r²SCAN+rVV10 predicts that MoAsI (Pnma, #62) has a D(E) averaged from about 0.4 eV below to about 0.4 eV above E_F of 0.546 states/eV per atom.
PBE+D3(BJ) gives MoWS2Se2 (P-6m2) (+1.5% biaxial strain in the (0001) plane) a V/N of 19.0 Å³ per atom.
HSE06@PBE predicts that Ba2OS (R-3m) (+1% biaxial strain in the (0001) plane) has a calculated minimum direct band gap of 3.236 eV.
SevenNet-l3i5 (machine-learned potential) predicts that In₄P₃N (P-43m, #215) has a formation energy of -0.06 eV per atom.